Computed values

We ran r2SCAN meta-GGA on the potassium scandium hafnium sulfide K₂Sc₂HfS₆ [C2/m] and found that its formation energy is -2.01 eV/atom.
We ran r2SCAN+rVV10 on the barium scandium telluride BaSc₂Te₄ [Cmcm] and found that its formation energy is -1.62 eV/atom.
We ran r2SCAN meta-GGA on the cobalt uranium selenide CoUSe₃ [Pnma] and found that its formation energy is -1.03 eV/atom.
When MoRhIr₆ intermetallic [P6̄m2] is calculated with r2SCAN meta-GGA, the formation energy is -0.14 eV/atom.
When the sodium silver lead bromide NaAgPbBr₄ [Imma] is calculated with r2SCAN+rVV10, the formation energy is -1.05 eV/atom.
We ran r2SCAN meta-GGA on Sr₂Au₄Zn₃Sn intermetallic [P4̄m2] and found that its formation energy is -0.56 eV/atom.
We ran r2SCAN meta-GGA on IrPd₃Al₄ intermetallic [P4/mmm] and found that its formation energy is -0.92 eV/atom.
When Ag3TiF9 [Cc] is calculated with r2SCAN meta-GGA, the formation energy is -2.18 eV/atom.
When Zr₂Pd₄GaAl intermetallic [P3̄m1] is calculated with r2SCAN meta-GGA, the formation energy is -0.82 eV/atom.
We ran r2SCAN meta-GGA on LaFe2SiN [Cmcm] and found that its formation energy is -0.74 eV/atom.
We ran r2SCAN meta-GGA on the cobalt iridium silicide CoIrSi [Pnma] and found that its formation energy is -0.46 eV/atom.
We ran r2SCAN meta-GGA on Zr₂Ga₂Al intermetallic [P4/mbm] and found that its formation energy is -0.64 eV/atom.
We ran r2SCAN meta-GGA on La2GaGe [P21/m] and found that its formation energy is -0.86 eV/atom.
When Sc4Co3Ga16 [P4/mmm] is calculated with r2SCAN meta-GGA, the formation energy is -0.47 eV/atom.
We ran r2SCAN meta-GGA on SrSiP₂ [C2/c] and found that its formation energy is -0.84 eV/atom.
When BaAcMnN4 [P21/m] is calculated with r2SCAN meta-GGA, the formation energy is -0.89 eV/atom.